Calculated properties

| compound | space group | theory | result |
|---|---|---|---|
| hexagonal LaZn₃N₃ | P6₃/mmc | r²SCAN | electrons per atom (filled shells, La 5d) 1.5; band centre from the valence band top (filled shells, La 5d) -3.08 eV; electrons per atom (filled shells, La 4f) 0.3; band centre from the valence band top (filled shells, La 4f) -1.97 eV; electrons per atom (filled shells, Zn 3d) 10; band centre from the valence band top (filled shells, Zn 3d) -6.35 eV |
| orthorhombic CsAuGa₂ | Cmcm | r²SCAN | electrons per atom (filled shells, Ga 4p) 2.2; band centre from the Fermi level (filled shells, Ga 4p) -3.09 eV |
| C10H5F5Fe | P21/m | r2SCAN+rVV10 | electrons per atom (filled shells, Fe 3d) 6.7; band centre from the valence band top (filled shells, Fe 3d) -0.78 eV; electrons per atom (filled shells, C 2p) 2.6; band centre from the valence band top (filled shells, C 2p) -5.65 eV; electrons per atom (filled shells, H 1s) 0.7; band centre from the valence band top (filled shells, H 1s) -6.70 eV |
| monoclinic C₃H₅BrN₂O | P2₁/c | r2SCAN+rVV10 | electrons per atom (filled shells, C 2p) 2.7; band centre from the valence band top (filled shells, C 2p) -5.45 eV; electrons per atom (filled shells, H 1s) 0.6; band centre from the valence band top (filled shells, H 1s) -7.36 eV; electrons per atom (filled shells, O 2p) 4.5; band centre from the valence band top (filled shells, O 2p) -4.79 eV |